Computed values

cubic Fe₃Ni in Fm3̄m, (1 1 0) slab, film thickness 7.9 Å
functional: EAM (force field)
surface energy per unit area: 1.6 J m-2

Hf2ZrSe6 in C2/m, sheet, 1 layer
functional: PBE+D3(BJ)
mean NN distance: 2.675 Å
thickness d from the bottommost to the topmost atom: 3.181 Å
a: 3.742 Å
unit cell dimension b: 19.41 Å

orthorhombic Zn₂SiO₄ in Pbam
functional: MACE-MPA-0 (machine-learned potential)
remark: without LO-TO splitting
maximum zone-center phonon frequency (no LO-TO splitting): 734 cm-1

monoclinic HfCl₄ in P2/c
functional: LDA
E_form: -2.2 eV/atom
experiment: formation enthalpy = -991 kJ/mol

monoclinic SiO₂ in C2, arsenic substituting for oxygen (site 3 of 5), 1 in every 16 substituted
functional: PBE
net magnetic moment of the simulation cell (spin only): 1 μ_B
highest spin moment of any atom: 0.323 μ_B

monoclinic W₃TeS₅ in Cm
functional: HSE06@PBE
computed bandgap energy: 1.3 eV

gamma-InSe, 2D form, 3 monolayers
functional: PET-MAD-S 1.6+D3(BJ) (machine-learned potential)
cleavage energy E_cl: 0.3 J m-2

trigonal Mg₂SnZn₃S₃Se₃ in P31m
functional: r2SCAN+D3(BJ)-ATM
computed bandgap energy: 1.2 eV